1. Mg2InTaO6 (R3): r²SCAN K_0 169 GPa
2. Mo3Al2GeSi3 (C2): r2SCAN+rVV10, for the best-conducting or the mean polarisation (remark: above a zero of ε1 at 0.86 eV that is too damped to count) energy ħω_pl of the lowest plasma resonance (highest-conductivity or mean polarisation) 20.82 eV
3. wurtzite-derived Mg2PN3: r²SCAN crystallographic density D_x 3.12 g/cm^3, ΔE vs. competing phases -244 meV per atom, cohesive energy per atom 4.65 eV/atom
4. ordered CuBSe0.5S1.5 (C2): r2SCAN+rVV10 E_f -0.39 eV/atom
5. Sr2SnO4 (Cmce): r²SCAN r2SCAN electronic dielectric constant 3.63
6. Li2SiS3 (Cc): r2SCAN+rVV10 shear elastic modulus 18 GPa, tensile modulus 48 GPa
7. LuCo3Be2 (P6/mmm), (21-30) slab: PBEsol surface energy σ 2.55 J/m²
8. Li2Ti2O5 (Ccc2): HSE06 V/N 13.8 A^3/atom